{"compound": "3C-Ag", "system": "V_Ag-mediated Si_Ag diffusion, path: the lowest for long-range travel", "method": "RPBE", "remark": "a rival form or path lies close; the same calculation in PBEsol missed its lab check", "migration volume (positive if pressure raises the barrier) [Å³]": 3.3, "biaxial strain sensitivity of the activation energy for migration, (111) plane, tension positive, signed minimum over orientations [meV/%]": -27, "rate of change of the diffusion barrier with equibiaxial tensile strain in the (111) plane, highest value over orientations [meV/%]": -8, "lowest (signed) strain coefficient of the migration energy among orientations, under uniaxial tension along [100] [meV/%]": -22, "max. dE_m/dε over orientations (uniaxial stress ∥ [100], tensile ε > 0) [meV/%]": 7}
{"compound": "4H-SiC", "space_group": "P6_3mc, No. 186", "system": "interstitial B (B_i) diffusion, path: the lowest for long-range travel within one plane, charge +3", "method": "r²SCAN", "remark": "a rival form or path lies close; not checked against measurements", "migration volume (positive if pressure raises the barrier) [Å³]": 3.9, "∂E_m/∂ε_biax in the (001) plane, tensile strain positive [meV/%]": -62, "lowest (signed) strain coefficient of the migration energy among orientations, under uniaxial tension along [100] [meV/%]": -54, "max. dE_m/dε over orientations (uniaxial stress ∥ [100], tensile ε > 0) [meV/%]": 33}
{"compound": "monoclinic ZrO2", "system": "interstitial Ru (Ru_i) diffusion, path: the lowest for long-range travel within one plane, charge +1", "method": "r²SCAN", "remark": "a rival form or path lies close; not checked against measurements", "migration volume (positive if pressure raises the barrier) [Å³]": -0.2}
{"compound": "face-centered cubic Pt", "system": "interstitial C (C_i) diffusion, path: the lowest for long-range travel", "method": "RPBE", "remark": "the same calculation in PBEsol missed its lab check", "migration volume (positive if pressure raises the barrier) [Å³]": 0.1, "biaxial strain sensitivity of the activation energy for migration, (111) plane, tension positive, signed minimum over orientations [meV/%]": -129, "rate of change of the diffusion barrier with equibiaxial tensile strain in the (111) plane, highest value over orientations [meV/%]": 41, "dE_m/dε (uniaxial stress ∥ [100], tensile ε > 0) [meV/%]": 0}
{"compound": "CuAu-I ordered In0.5Ga0.5As", "space_group": "P-4m2, No. 115", "system": "interstitial Ti (Ti_i) diffusion, an ordered alloy, path: the lowest for long-range travel within one plane, charge +2", "method": "HSE", "remark": "a rival form or path lies close; not checked against measurements", "migration volume (positive if pressure raises the barrier) [Å³]": 11.6, "∂E_m/∂ε_biax in the (001) plane, tensile strain positive [meV/%]": -35, "lowest slope of migration energy versus tensile strain among orientations, uniaxial stress along [100] (tetragonal axes) [meV/%]": -18, "maximum strain derivative of the migration barrier over orientations, for tensile strain under uniaxial stress along [100] of the tetragonal cell [meV/%]": -16}
{"compound": "zinc-blende GaAs", "space_group": "F-43m", "system": "P migration by the vacancy mechanism, path: the lowest for long-range travel, on As's site, paired with a vacancy of As, charge +1", "method": "r²SCAN", "remark": "a rival form or path lies close; this method missed its lab check", "migration volume (positive if pressure raises the barrier) [Å³]": 5.6, "biaxial strain sensitivity of the activation energy for migration, (001) plane, tension positive, signed minimum over orientations [meV/%]": -150, "rate of change of the diffusion barrier with equibiaxial tensile strain in the (001) plane, highest value over orientations [meV/%]": 196, "lowest (signed) strain coefficient of the migration energy among orientations, under uniaxial tension along [110] [meV/%]": -97, "max. dE_m/dε over orientations (uniaxial stress ∥ [110], tensile ε > 0) [meV/%]": 121}
{"compound": "diamond-cubic Ge", "system": "V_Ge-mediated Se_Ge diffusion, path: the lowest for long-range travel, charge -2", "method": "HSE", "remark": "the same calculation in r2SCAN missed its lab check", "migration volume (positive if pressure raises the barrier) [Å³]": -3.1, "biaxial strain sensitivity of the activation energy for migration, (001) plane, tension positive, signed minimum over orientations [meV/%]": 11, "rate of change of the diffusion barrier with equibiaxial tensile strain in the (001) plane, highest value over orientations [meV/%]": 28, "lowest (signed) strain coefficient of the migration energy among orientations, under uniaxial tension along [110] [meV/%]": -21, "max. dE_m/dε over orientations (uniaxial stress ∥ [110], tensile ε > 0) [meV/%]": 36}
{"compound": "wurtzite ZnO", "system": "interstitial F (F_i) diffusion, path: the lowest for long-range travel within one plane, charge -1", "method": "HSE", "remark": "a rival form or path lies close; not checked against measurements", "migration volume (positive if pressure raises the barrier) [Å³]": 1.9, "∂E_m/∂ε_biax in the (001) plane, tensile strain positive [meV/%]": -37, "lowest (signed) strain coefficient of the migration energy among orientations, under uniaxial tension along [100] [meV/%]": -41, "max. dE_m/dε over orientations (uniaxial stress ∥ [100], tensile ε > 0) [meV/%]": 19}
{"compound": "hcp Co", "system": "interstitial B (B_i) diffusion, path: the lowest for long-range travel within one plane", "method": "RPBE", "remark": "this method missed its lab check", "migration volume (positive if pressure raises the barrier) [Å³]": 1.5, "∂E_m/∂ε_biax in the (001) plane, tensile strain positive [meV/%]": 43, "lowest (signed) strain coefficient of the migration energy among orientations, under uniaxial tension along [100] [meV/%]": 4, "max. dE_m/dε over orientations (uniaxial stress ∥ [100], tensile ε > 0) [meV/%]": 16}
{"compound": "cubic Y2O3", "system": "interstitial Ga (Ga_i) diffusion, path: the lowest for long-range travel, charge +1", "method": "HSE", "remark": "a rival form or path lies close; not checked against measurements", "migration volume (positive if pressure raises the barrier) [Å³]": 5.6, "biaxial strain sensitivity of the activation energy for migration, (001) plane, tension positive, signed minimum over orientations [meV/%]": -102, "rate of change of the diffusion barrier with equibiaxial tensile strain in the (001) plane, highest value over orientations [meV/%]": 15, "lowest (signed) strain coefficient of the migration energy among orientations, under uniaxial tension along [110] [meV/%]": -41, "max. dE_m/dε over orientations (uniaxial stress ∥ [110], tensile ε > 0) [meV/%]": 14}
{"compound": "diamond cubic Si", "space_group": "Fd-3m", "system": "Zn migration by the interstitial mechanism, path: the lowest for long-range travel, charge 0", "method": "GGA-PBEsol", "remark": "the same calculation in r2SCAN missed its lab check", "migration volume (positive if pressure raises the barrier) [Å³]": 1.7, "∂E_m/∂ε_biax in the (001) plane, tensile strain positive [meV/%]": -12, "lowest (signed) strain coefficient of the migration energy among orientations, under uniaxial tension along [110] [meV/%]": -59, "max. dE_m/dε over orientations (uniaxial stress ∥ [110], tensile ε > 0) [meV/%]": 48}
{"compound": "fluorite-type CoSi2", "space_group": "Fm-3m, No. 225", "system": "V_Co-mediated Nb_Co diffusion, path: the lowest for long-range travel", "method": "GGA-PBEsol", "remark": "a rival form or path lies close; not checked against measurements", "migration volume (positive if pressure raises the barrier) [Å³]": 5.2, "biaxial strain sensitivity of the activation energy for migration, (001) plane, tension positive, signed minimum over orientations [meV/%]": -211, "rate of change of the diffusion barrier with equibiaxial tensile strain in the (001) plane, highest value over orientations [meV/%]": 129, "lowest (signed) strain coefficient of the migration energy among orientations, under uniaxial tension along [100] [meV/%]": -126, "max. dE_m/dε over orientations (uniaxial stress ∥ [100], tensile ε > 0) [meV/%]": 85}